First-principles data

At the hybrid DFT (HSE06) level, Mg on Ga's site next to Zn on Ga's site in beta-Ga2O3 [C2/m] (charge -1, spin 1/2, on the Ga site with 4 O at a mean 1.84 Å and the Ga site with 6 O at a mean 2.00 Å, about C1 symmetry, nucleus: Mg with 6 O at 2.01 to 2.14 Å, part of the defect, 2.07 Å from the atom with the most spin) shows a quadrupole coupling eQVzz/h of ²⁵Mg of -4.10 MHz, a field-gradient asymmetry η of 0.75, a net spin on the atom (in its Voronoi cell) of -0.004 electrons, a net s spin on the atom (in its PAW sphere) of -0.001 electrons and a net p spin on the atom (in its PAW sphere) of -0.001 electrons. According to rev-vdW-DF2, AlCl2 adsorbed on Al-terminated NiAl(100) (remark: this method missed its lab check) has a formation energy (against Al(s), HCl(g) and H2(g)) of -3.72 eV. According to PBEsol on r²SCAN geometries, K_i in amorphous NbN (relaxed from the largest voids, mean over sites) (remark: not checked against measurements; a learned potential made the glass; the glass settled further at some sites) has a solution energy (against bulk K) of 2.05 eV. According to LAK ΔSCF on r²SCAN geometries, the O atom (of those within 4 Å) whose 1s level changes most at an O vacancy (charge +2) in amorphous ternary oxide containing indium and gallium in a mole ratio of 1 to 5 (remark: not checked against measurements; a learned potential made the glass; some sites aren't minima in HSE06; most sites include a lasting rearrangement of the glass) has a scatter (1σ) of the core-level O 1s binding-energy shift (over 38 sites) of 0.64 eV.